Calculated properties

Within LDA, orthorhombic HMnO2 (space group Pmn2_1) (remark: not the ground state) is found to have a maximum local spin moment of 3.626 μB.
In the lab, CaSO4 (CaSO4 II (anhydrite), Cmcm) at ambient pressure shows a density of 2.96 g/cm³. cubic CaSO4 (space group F-43m) (at 3 gigapascals) was studied in PBEsol, where its cell parameter a equals 8.313 Å, its crystal density equals 1.574 g/cm^3, its mean NN distance equals 1.582 Å, its d_min(Ca–first shell) equals 2.127 Å, its longest Ca bond length in the first coordination shell equals 2.127 Å and its volume change equals -5.275 %.
Experiment gives SnO2 (P42/mnm) a band gap of 3.5 eV (n-type electrode). Within PBE0, trigonal SnO2 (space group P3_121) ((10-10) in-plane biaxial strain of +1%) is found to have a calculated minimum vertical band gap of 4.162 eV.
Within vdW-DF-C09, rhombohedral CuHV2O6 (space group R3) is found to have a mean atomic volume of 9.1 Å^3/atom.
cubic MoGe3 (space group Pm-3n) was studied in SCAN, where its calculated band gap equals 0.00 eV.
orthorhombic Cu3Rh (space group Cmme) (at 4 gigapascals) was studied in PBE, where its calculated band gap equals 0.00 eV.
monoclinic W4VGe3Si7 (space group Cm) was studied in PBEsol, where its density of states N(E) averaged over approximately EF ± 0.4 eV equals 0.247 states/eV per atom.
Within HSE06@PBE, monoclinic GeSiN2O (space group P2_1) ((100) in-plane biaxial strain of +3%, no out-of-plane cell relaxation) is found to have a calculated band gap of 4.52 eV.
WMoTe4 (space group P21/m) was studied in PBE, where its density of states N(E) averaged over approximately EF ± 0.4 eV equals 0.332 states/eV per atom.
orthorhombic NiPtSi2 (space group Pmn2_1) ((010) in-plane biaxial strain of -1.2%) was studied in PBE, where its mean atomic volume equals 13.7 Å^3/atom.
Within PBEsol+U, monoclinic FeMnP2O6 (space group Cm) (using the MnFeAs2O6 cell parameters) is found to have a maximum local spin moment of 4.326 μB.
monoclinic Sn2MgO4 (space group C2/m) was studied in r2SCAN (remark: doubtful: it includes the strain energy of another functional's geometry), where its E − E(Imma) equals 38.20 meV atom⁻¹.
PdTeSe (space group P21/c) (-0.8% uniaxial strain along [001]) was studied in PBE, where its longest Te bond length in the first coordination shell equals 2.827 Å and its average Poisson strain equals 0.465 %.
Within EAM (force field), B2 AlCo is found to have a mean atomic volume of 13.1 Å^3/atom.
Ti4HfCN4 (space group R3m) (-2.25% biaxial strain in the (0001) plane, other dimensions held) was studied in PET-OMAD-S (machine-learned potential), where its E(ε) − E(0) equals 19.14 meV atom⁻¹ and its mean biaxial stress (tension positive) equals -14.72 GPa.
trigonal ZnAgYP2 (space group P3m1) (using the LaAgZnP2 cell parameters) was studied in HSE06@PBE, where its calculated band gap equals 1.19 eV.